Simulation summary

Ni₃ZnSi₂ (P6/mmm, No. 191) by DFT (r2SCAN) => avg. Bader charge (Ni) -0.43 e, avg. Bader charge (Zn) 0.43 e, avg. Bader charge (Si) 0.44 e
CaCuMnTe3 (P21/m) by r2SCAN+rVV10 => cell volume per atom 25.4 Å³ per atom
C₁₅H₁₇N₃O (P-1, No. 2) by r2SCAN+rVV10 => H–N nearest-neighbor distance 1.02 angstrom, C–H nearest-neighbor distance 1.08 angstrom, C–O nearest-neighbor distance 1.22 angstrom, C–N nearest-neighbor distance 1.33 angstrom, shortest C–C bond length 1.38 angstrom
NaBa₃Eu₃Si₆O₂₀ (Ama2, No. 40) by DFT (r2SCAN) => elastic stiffness constant C44 41.3 GPa, elastic stiffness constant C55 40.5 GPa, elastic stiffness constant C66 45.3 GPa
La₅SnBi₂ (Pbam, No. 55) by r2SCAN+rVV10 => La–Sn nearest-neighbor distance 3.11 angstrom, La–Bi nearest-neighbor distance 3.38 angstrom
TlIn₂TiBr₆ (P-1, No. 2) by r2SCAN+U+rVV10 => DOS effective mass md* of the conduction band 3.3 m_0, conduction band effective density of states Nc at room temperature 1.5e+20 cm^-3, CB1–CB2 separation within the CBM spin channel 0.02 eV, energy of the opposite-spin conduction band minimum above the CBM 0.66 eV, effective hole mass 1.7 m_0, DOS effective mass m*_DOS (holes) 1.4 m_0
Hf₂NbZn (P4/mmm, No. 123) by DFT (r2SCAN) => reflectivity at 450 nm 57 %, reflectivity at 550 nm 56 %, reflectivity at 633 nm 56 %, reflectivity at 650 nm 57 %
Cs4V2O3S4 (Pnma) by hybrid DFT (HSE06) => calculated VBM–CBM gap 2.80 eV
Pt₆AlSn (P4/mmm, No. 123) by DFT (r2SCAN) => main component Vzz of the EFG tensor at Al -0.33 ×10²¹ V/m², aluminum electric field gradient (EFG) asymmetry parameter 0.00, Al quadrupolar coupling constant CQ (absolute value) 1.19 MHz, highest Al NQR frequency 0.356 MHz, main component Vzz of the EFG tensor at Sn 3.14 ×10²¹ V/m², tin electric field gradient (EFG) asymmetry parameter 0.00
Cs₂Pd₂ThTe₄ (C2/m, No. 12) by r2SCAN+rVV10 => colour parameter L* 62, CIE 1976 a* coordinate -3, color parameter b* -3, C* 4
CaNi6Ga6 (Immm) by DFT (r2SCAN) => ε2^inter(0.5 eV) 75, ε2^inter(0.75 eV) 44, ε2^inter(1 eV) 40, ε2^inter(1.25 eV) 33, ε2^inter(1.5 eV) 27, ε2^inter(2 eV) 15
germanium phosphide (P-3m1, No. 164) by r2SCAN+rVV10 => Fermi-level density of states 0.025 per eV per atom